DFT results

Crystal  System  Functional  Remark  Result
C on O's site with added H near the interface of amorphous Al2O3 on amorphous In3GaZn2O8  0.3 Å into the amorphous Al2O3 from interface 1  HISS  one site in one model; one charge is only metastable; the glass itself may hold the carrier; the passivant doesn't stay bonded at the defect; includes a wider rearrangement of the stack; an unsure charge correction; its depth differs with its charge; the same calculation in HSE06 missed its lab check  (+5/+3) charge transition level above the VBM of amorphous In₃GaZn₂O₈ 3.48 eV
In_Hf near the a-HfO₂/a-In₃GaZn₂O₈ interface  distance to interface 1 = 5.7 Å, in a-HfO₂, O coordination number 6  TASK  one site in one model; one charge is only metastable; the same calculation in HSE06 missed its lab check  (0/-1) charge transition level above the VBM of amorphous In₃GaZn₂O₈ -1.06 eV